Calculated properties

tetragonal BaIrGa$_{6}$ (#123), neutral missing Ga atom (next to 5 Ga), 32-atom host supercell by PBEsol -> density of states within about 0.4 eV of the Fermi level 0.441 states/eV per atom
triclinic Ta$_{3}$Ti$_{2}$VC$_{6}$ (#2), neutral N interstitial defect, 24-atom host supercell by rMS-RPBEl -> density of states within about 0.4 eV of the Fermi level 0.330 states/eV per atom
tetragonal Sr$_{4}$SbP$_{2}$ (#122), In atom occupying a Sb lattice site, 1 out of 4 by HSE06 -> density of states within about 0.4 eV of the Fermi level 0.117 states/eV per atom
MgV4O10 (Amm2), Cr substituting for V (8-fold site), 25% Cr by MS-B86bl -> density of states within about 0.4 eV of the Fermi level 0.160 states/eV per atom, spin polarisation near the Fermi level 80.33 %, net spin moment of the cell 3 μB, largest spin moment on one atom 1.186 μB
Pt6Al8Si (R-3) by r²SCAN+SOC -> density of states within about 0.4 eV of the Fermi level 0.173 states/eV per atom
tetragonal Ba$_{2}$AuAg$_{3}$Sn$_{4}$ (#115), Pd atom occupying an Au lattice site, 1 out of 4 by HSEsol -> density of states within about 0.4 eV of the Fermi level 0.402 states/eV per atom
rhombohedral La$_{8}$AsSe$_{4}$S$_{3}$ (#166) by r²SCAN+SOC -> density of states within about 0.4 eV of the Fermi level 0.501 states/eV per atom
tetragonal ScNi$_{2}$Ge$_{3}$ (#139) by HISS -> density of states within about 0.4 eV of the Fermi level 0.349 states/eV per atom
LaLu3Co2Sn5 (Cm) by HSE06 -> density of states within about 0.4 eV of the Fermi level 0.392 states/eV per atom, energy of mixing from Lu4Co2Sn5 and La4Co2Sn5 in the C2/m structure -5.092 meV/atom
orthorhombic NiCu$_{5}$ (#38), neutral missing Cu atom (site 3 of 5), 36-atom host supercell by HLE17 -> density of states within about 0.4 eV of the Fermi level 0.358 states/eV per atom
W2CoPt (I4/mmm) by PBEsol -> density of states within about 0.4 eV of the Fermi level 0.740 states/eV per atom
Ti8GaC4 (C2/m), Mn substituting for Ti (site 2 of 2), 1 in 16 by HSEsol+SOC -> density of states within about 0.4 eV of the Fermi level 0.407 states/eV per atom
orthorhombic VMo$_{2}$TaS$_{8}$ (#44), neutral missing S atom (site 3 of 4), 24-atom host supercell by rVV10 -> density of states within about 0.4 eV of the Fermi level 0.362 states/eV per atom, spin polarisation near the Fermi level -17.25 %, net spin moment of the cell 3.217 μB, largest spin moment on one atom 1.001 μB
hexagonal WCr$_{2}$ (#194) by MS-B86bl -> density of states within about 0.4 eV of the Fermi level 1.228 states/eV per atom
cubic PuRh$_{3}$ (#221) by r2SCAN -> density of states within about 0.4 eV of the Fermi level 2.438 states/eV per atom
tetragonal MgIn$_{2}$Ga$_{9}$ (#123), neutral missing In atom, 24-atom host supercell by HSE06 -> density of states within about 0.4 eV of the Fermi level 0.345 states/eV per atom
trigonal FeCoAl (#156) by LDA -> density of states within about 0.4 eV of the Fermi level 0.818 states/eV per atom, spin polarisation near the Fermi level -9.38 %, largest spin moment on one atom 2.495 μB
hexagonal TiB$_{2}$, Se atom occupying a B lattice site, 1 out of 16 by SCAN -> density of states within about 0.4 eV of the Fermi level 0.283 states/eV per atom
TiV4Mo (Cmmm) by r²SCAN+SOC -> density of states within about 0.4 eV of the Fermi level 1.275 states/eV per atom
rhombohedral Ti$_{2}$Al$_{2}$Hf$_{2}$C$_{5}$ (#166), Si atom occupying a C lattice site (5-fold site), 1 out of 15 by HSE03 (remark: doubtful: the cells may differ in a second way, such as a distortion that only some of them made, so their differences needn't come from the stated change) -> density of states within about 0.4 eV of the Fermi level 0.231 states/eV per atom
tetragonal Ta$_{2}$Co$_{3}$Al$_{3}$ (#115), Cu atom occupying a Co lattice site (next to 4 Al, 4 Co and 4 Ta), 1 out of 12 by HSE06 (remark: doubtful: the cell isn't fully relaxed) -> density of states within about 0.4 eV of the Fermi level 0.279 states/eV per atom, spin polarisation near the Fermi level -13.70 %, net spin moment of the cell 24.83 μB, largest spin moment on one atom 2.325 μB
tetragonal Ti$_{2}$MoSi$_{2}$ (#127) by vdW-DF3-opt1 -> density of states within about 0.4 eV of the Fermi level 0.514 states/eV per atom
tetragonal Ca$_{2}$TiPt$_{3}$Si$_{4}$ (#115), neutral missing Ca atom, 30-atom host supercell by HSE06 -> density of states within about 0.4 eV of the Fermi level 0.410 states/eV per atom
triclinic LaRhAl$_{11}$ (#2), neutral missing Al atom (next to 10 Al), 26-atom host supercell by r2SCAN -> density of states within about 0.4 eV of the Fermi level 0.372 states/eV per atom
tetragonal Ta$_{4}$Ir (#87), Cu atom occupying an Ir lattice site, 1 out of 5 by r2SCAN -> density of states within about 0.4 eV of the Fermi level 0.681 states/eV per atom
AgCu8Se6 (R-3) by r2SCAN -> density of states within about 0.4 eV of the Fermi level 0.545 states/eV per atom
monoclinic LaThPt$_{4}$Si$_{4}$ (#12), neutral missing Si atom (site 2 of 2), 30-atom host supercell by PBEsol -> density of states within about 0.4 eV of the Fermi level 0.549 states/eV per atom
tetragonal Y$_{2}$InSn$_{2}$ (#127) by r2SCAN -> density of states within about 0.4 eV of the Fermi level 0.461 states/eV per atom
tetragonal ZrGaAl$_{2}$ (#139), neutral missing Al atom, 36-atom host supercell by r2SCAN -> density of states within about 0.4 eV of the Fermi level 0.362 states/eV per atom
rhombohedral WSi$_{4}$C$_{5}$ (#160), Sn atom occupying a Si lattice site (site 4 of 4), 1 out of 16 by optPBE-vdW (remark: doubtful: the cells may differ in a second way, such as a distortion that only some of them made, so their differences needn't come from the stated change) -> density of states within about 0.4 eV of the Fermi level 0.232 states/eV per atom
ZnRh5Mg2B2 (P4/mbm, #127) by HISS -> density of states within about 0.4 eV of the Fermi level 0.242 states/eV per atom
Sr2Au2Ge3 (Cmcm) by r2SCAN -> density of states within about 0.4 eV of the Fermi level 0.310 states/eV per atom